Simulation summary

We ran r²SCANh on CsZn2BO3Cl2 [R32] and found that its cell volume per atom is 23.1 Å³ per atom.
When the (001) surface of Hf₄TaN₄ [I4/m] (film 6.8 angstroms in thickness) is calculated with HSE06 hybrid DFT (remark: doubtful: it includes the strain energy of another functional's geometry), the surface energy is 1.76 J m-2.
When FeHgO [C2/m] is calculated with DFT (PBEsol), the bulk modulus is 53 GPa.
We ran DFT (PBEsol) on the (010) surface of Mn₃Ru₂CoAs₃ [Amm2] (film 16.5 angstroms in thickness) and found that its work function φ is 4.36 eV.
When Ni2AuZn [I-4m2] is calculated with HSE06 hybrid DFT (remark: doubtful: it includes the strain energy of another functional's geometry), the formation energy from the elements is -0.04 eV atom⁻¹.
We ran rev-vdW-DF2 on an atomically thin sheet of orthorhombic TlBr (layer count 2) and found that its E_vac − E_VBM is 5.41 eV.
We ran DFT (PBEsol) on BaIrRhCu [R3m] and found that its frequency of the lowest Γ-point optical mode (negative values denote imaginary frequencies) is 47.96 1/cm.
We ran DFT-LDA on As replacing N (As_{N}) in Ti₄SnSiN₂ [P6̄m2] (on 1 of 8 sublattice sites) and found that its D(E) averaged from about 0.4 eV below to about 0.4 eV above E_F is 0.620 states/eV per atom.